Cu at the Σ3(111)[11̄0] symmetric tilt CTB of fcc Rh, Rh-site substitution, solute areal density 5.33 nm⁻² by r²SCAN => shortest Cu–Rh interatomic distance 2.67 Å, Bader charge of the Cu solute 0.22 e, grain boundary expansion relative to the clean boundary, measured along the boundary normal -0.05 Å